Simulation summary

rMGGAC run on Pb2NiO3F [P4/nmm] finished: total magnetic moment per atom = 0.15 Bohr magnetons per atom
r²SCAN run on TiCo₆Si₅ [Cmmm] finished: total magnetic moment per atom = 0.50 Bohr magnetons per atom